Hf5AgSn3 [P6_3/mcm], Hf_Ag^{×} center, 36-atom cell, from the pure elements | r2SCAN | formation energy 1.1 eV
barium nickelate [P6_3mc], Pt_Ni center, 1 in 6 | HSE06 | theoretical widest gap near the Fermi level 3.023 eV | theoretical gap between filled and empty levels 3.023 eV
ScHfMo4 [F-43m], W substituting for Mo, 1 in 16 | HSE06 | density of states within about 0.4 eV of the Fermi level 0.666 states/eV per atom
ScRuCoP2 [I-4m2], (100) surface, 5.7 Å film | MS0 | work function 4.4 eV
PdZrWSe6, W_Se^{×} center (site 6 of 6) in a sheet, 27-atom cell | r2SCAN | height between the outermost atoms 4.556 Å | mean outward shift of the defect site's first shell of neighbours 0.147 Å | largest shift of a host atom 1.377 Å
K2NaSbO4 [I-4] | HSE06 (remark: doubtful: it includes the strain energy of another functional's geometry) | formation energy -1.6 eV per atom
Ca4RhAg3 [R-3m] | PBEsol | formation energy -0.3 eV per atom
ZrNi6Ge6 [P-31m], Zr_Ge^{×} center (site 1 of 3), 39-atom cell | BEEF-vdW | density of states within about 0.4 eV of the Fermi level 0.612 states/eV per atom
Cd2STe [R3m], (11-20) facet, 4.4 Å film | HSE06 | theoretical smallest direct gap 2.931 eV
MgGa2Te4 [R-3m], ultrathin sheet, 1 layer | rVV10 | formation energy -0.4 eV per atom
HfZrSeTe3 [Cm] | r²SCAN+D3(BJ) | density of states within about 0.2 eV of the Fermi level 0.125 states/eV per atom
Ag2RuBr6 [R-3], ultrathin sheet, 1 layer | r²SCAN+D3(BJ) | cleavage energy 0.3 J/m²
Ga8As5Sb3 [Pmm2] | r2SCAN | lattice constant a 4.138 Å | lattice constant b 8.278 Å | lattice constant c 11.65 Å
Ba6CaMg, (100) film, about 10 Å thick ({110} on the underlying tetragonal axes), with Y for the outermost Ca | r2SCAN | theoretical band gap 0.0 eV
Ag2CdGeTe2S2 [C2] | mTASK | theoretical band gap 1.5 eV
Mg3Sc9O2 [P-3m1], Ni_Mg center (site 1 of 2), 1 in 6 | HSE06 | substitution energy -0.2 eV
CaScCu2Ga2 [P-3m1], Ga_Sc^{×} center, 36-atom cell | PBEsol | density of states within about 0.4 eV of the Fermi level 0.447 states/eV per atom
MgWPd6 [P4/mmm], Pd_W^{×} center, 32-atom cell | r2SCAN | mean outward shift of the defect site's first shell of neighbours 0.048 Å | largest shift of a host atom 0.058 Å
Ti2Sn [P6_3/mmc], Sb_Sn center, 25% Sb | TASK | density of states within about 0.4 eV of the Fermi level 0.812 states/eV per atom
InAlSe2 [R3m], (11-20) facet, 9.3 Å film | PBEsol | ionization energy 4.8 eV
HfPd2Ag [P4/mmm], (110) facet, 7.2 Å film | r2SCAN | work function 4.4 eV
TiMo3Se5Te3 [P1], V_Mo^{×} center (site 1 of 3), 24-atom cell | LDA | density of states within about 0.4 eV of the Fermi level 0.676 states/eV per atom
HfPd3 [R-3m], (0001) facet, 11.5 Å film | PBEsol | work function 5.0 eV
Sc2Co3Al [P6_3/mmc], (10-10) facet, 8.7 Å film | PBEsol | work function 3.5 eV
KTeOF3 [P21], In substituting for Te, 25% In | GW (G0W0 from r²SCAN) | theoretical gap between filled and empty levels 5.272 eV
Gd3FeAlS7 [P6_3] | HSE06 (remark: doubtful: the run may have ended in a false, metastable or unconverged electronic or spin state) | theoretical widest gap near the Fermi level 2.900 eV | theoretical gap between filled and empty levels 2.900 eV
Pd5In2Ge [Pbam], (100) facet, 11.2 Å film | PET-OMat-S (machine-learned potential) | surface energy 0.9 J/m²
BaSrMg2Bi4 [I4mm], (100) facet, 4.6 Å film | PBEsol | electron affinity 3.8 eV
HfTeSe4 [C2/m], ultrathin sheet, 2 layers | TASK | hole mass (harmonic mean over directions) 0.261 m_e
Tl2HgSiSe4 [I-42m], neutral Si vacancy, 32-atom cell, from the pure elements | PBEsol | formation energy 3.3 eV
CuGaW2O8 [C2/c] | HSE06 | theoretical widest gap near the Fermi level 1.763 eV | theoretical gap between filled and empty levels 1.763 eV
LaAlS3 [R-3c] | WC (remark: doubtful: the cell is unstable against strain in DFT) | elastic constant C44 18.94 GPa | Poisson's ratio (Hill average) 0.365 | longitudinal speed of sound in a polycrystal 5.344 km/s | transverse speed of sound in a polycrystal 2.463 km/s | elastic Debye temperature 302.8 K